Simulation summary

1. In2Al2P2BiSb (Pm), 1 + 1 superlattice: DFT (r2SCAN) (remark: doubtful: it includes the strain energy of another functional's geometry) ΔHf -0.2 eV per atom
2. CuAu-ordered Ga2PAs (P-4m2): PBE+D3 conduction-band effective mass 0.08 m_0
3. TaS₂, isolated sheet, 180°-twisted bilayer, S-on-S stacking: PBE+D3(BJ) theoretical E_gap 0.0 eV
4. SiSSe, isolated sheet: LDA+SOC (remark: doubtful) IP 6.0 eV
5. GeSb₂Se₄, isolated sheet, bilayer, 180° twist, Se on top of Ge: rev-vdW-DF2 (remark: doubtful) work function 5.8 eV
6. PdPb4 (Ccce): PW91 density of electronic states g(E) within roughly 0.4 eV on either side of the Fermi level 0.497 states/eV per atom
7. Bi₃Th (Pm3̄m): SCAN (remark: doubtful: it includes the strain energy of another functional's geometry) ΔHf -0.4 eV per atom
8. CdMg₂AsP (P4̄m2), (2,2) superlattice: MACE-MPA-0 (machine-learned potential) polycrystalline shear modulus in the Voigt-Reuss-Hill approximation 25.03 GPa, isotropic Young's modulus in the Voigt–Reuss–Hill (VRH) scheme 65.54 GPa, C11 98.25 GPa, C12 32.60 GPa, C13 36.98 GPa, C33 106.5 GPa
9. WGeSi (I4mm): DFT (PBE) ρ 10.82 g/cm^3, mean nearest-neighbour distance 2.650 Å, unit-cell edge length a 3.287 Å, cell parameter along the c axis 8.086 Å, mean W–neighbor distance (10 nearest neighbors) 2.684 Å
10. ordered AlSb₀.₅As₀.₅ (P4̄m2), (1,1) superlattice: DFT (PBEsol) B0 62 GPa
11. Pt₃Sb (I4/mmm): DFT (PBEsol) (remark: doubtful: it includes the strain energy of another functional's geometry) ΔHf -0.2 eV per atom
12. ZrTe₂, isolated sheet, 2L, θ = 0°, Te aligned over a deeper Te atom: PBE+D3(BJ) density of electronic states g(E) within roughly 0.2 eV on either side of the Fermi level 0.319 states/eV per atom, bilayer E_bind per unit area 0.538 J/m²
13. ordered In₀.₅Ga₀.₅Se, isolated sheet: PBE+D3 (remark: doubtful) IP 5.8 eV
14. AlLu₂LaO₆ (R3): DFT (r2SCAN) atomic volume 13 Å3/atom
15. InGaAl2AsP2Sb (Pm), 1 + 1 superlattice: DFT (PBEsol) ΔHf -0.2 eV per atom
16. 2H-ScCuO₂ (P6₃/mmc): SevenNet-l3i5 (machine-learned potential) ΔHf -2.4 eV per atom
17. NiFeSeTe (P3m1), (1,1) superlattice: DFT (PBEsol) net spin moment 0.6 Bohr magnetons per atom
18. In2SeS, sheet, two layers, turned 180°, Se over In: PET-OMat-S+D3(BJ) (machine-learned potential) bilayer E_bind per unit area 0.297 J/m²
19. Nb (Im-3m): DFT (PBE) density of electronic states g(E) within roughly 0.4 eV on either side of the Fermi level 1.405 states/eV per atom
20. Al2SeS, sheet, two layers, parallel, Se over S: HSEsol theoretical E_gap 2.5 eV
21. SnHfPbBaO₆ (P4/mmm), (2,2) superlattice: SevenNet-0 (machine-learned potential) C44 72.02 GPa, Hill-averaged Poisson ratio 0.272, longitudinal sound speed in the polycrystalline material 5.571 km s⁻¹, polycrystalline transverse sound velocity 3.117 km s⁻¹, ΘD (elastic) 423.6 K
22. ordered In₀.₅Ga₀.₅S₀.₅Se₀.₅, isolated sheet, parallel bilayer, Se-on-S stacking: HSE06@PBE (remark: doubtful) conduction band minimum below the vacuum level 4.4 eV
23. Al₂Ti₄CN (P3̄m1), (1,1) superlattice: DFT (PBEsol) density of electronic states g(E) within roughly 0.4 eV on either side of the Fermi level 0.435 states/eV per atom
24. ordered In₀.₅Ga₀.₅As₀.₅P₀.₅ (Pmm2), (1,1) superlattice: DFT (PBE) atomic volume 25 Å3/atom